Simulation summary

- hydrogen interstitial (H_i) in a-InGaZnO4 quenched at a rate of 270 K/ps, sample #7 (168 atoms), Fermi level at the CBM, relative to ½H2: HISS (remark: a learned potential made the glass; not checked against measurements; includes a lasting rearrangement of the glass) E_form at the most stable site (OH beside 2 trapped e⁻, q = -1) 0.26 eV